| crystal | space group | system | functional | average displacement of first-nearest-neighbor atoms away from the defect site [angstrom] | maximum displacement of a host atom from its unrelaxed position [angstrom] |
|---|---|---|---|---|---|
| AlGa2As3 | P3m1 | neutral antisite Al on the As sublattice (next to 4 Ga), 24-atom supercell | PBEsol | 0.045 | 0.071 |